1. Pt<sub>9</sub>In<sub>2</sub>Ga [P4/mmm]: r²SCAN states at the Fermi level 0.73 per eV per atom
2. Ag<sub>6</sub>AuGe [Amm2]: r²SCAN states at the Fermi level 0.27 per eV per atom